DFT results

According to HSE, RbLi2ScAs2 (P-3m1, no. 164) has a calculated VBM–CBM gap of 1.48 eV.
At the LDA (VWN) level, VTaP2 (Imm2, no. 44) shows a calculated VBM–CBM gap of 0.00 eV.
At the DD-RSH-CAM level, ordered AlP0.25As0.5Sb0.25 (I-42m, no. 121) (uniaxial strain ∥ [100]: +3%, transverse dimensions constant) shows a calculated VBM–CBM gap of 1.73 eV.
At the r²SCAN level, KO2Cl (Cmcm, no. 63) shows a calculated VBM–CBM gap of 2.63 eV.
According to HSE, ordered Sc0.5Al0.5BN2 (Pm, no. 6) has a calculated VBM–CBM gap of 3.58 eV.
According to PBEsol+DMFT, NiCuPb2 (P-3m1, no. 164) (fixed NiCuSb2 cell) has a calculated VBM–CBM gap of 0.00 eV.
According to WC, ScAlN2 (P4/mmm) (+1.2% biaxial strain in the (001) plane) has a calculated VBM–CBM gap of 0.65 eV.
According to evGW@r2SCAN, Pb2AlNbO6 (Fm-3m, no. 225) has a calculated VBM–CBM gap of 3.21 eV.